Simulation summary

According to DFT (PBEsol), CaPbTe2 (space group P4/mmm) has a calculated band gap E_g of 0.95 eV.